Calculations on the etch step (*Si)2SiF2 + HF(g) + NH3(g) → (*Si)SiF3 + *SiH + NH3(g) (HF breaking the Si-Si back bond, with NH3 as the proton's relay; once the site has reacted with 1 HF) on Si(100) 2×1 with both atoms of every dimer bearing one H (1.18 nm² cell) with r2SCAN+rVV10 yield a bond distance of the new Si–F bond in the final state of 1.59 Å and a bond distance of the new Si–H bond in the final state of 1.49 Å.
With r2SCAN+rVV10, we obtain for the etch step (*O)3SiCl + HF(g) + NH3(g) → (*O)3SiF + HCl(g) + NH3(g) (HF replacing Cl, with NH3 as the proton's relay) on Cl/α-cristobalite SiO2(101) at a coverage of 4.9 nm⁻² (1.63 nm² cell) a bond length d_Si–F in the product for the bond formed in the reaction of 1.57 Å.